First-principles data

1. W2S3Se (P21/m), two-dimensional structure, 2-layer stack: PBE+D3(BJ) mean distance to the nearest neighbour 2.429 Å, height between the outermost atoms 9.497 Å, mean spacing of the layers 6.286 Å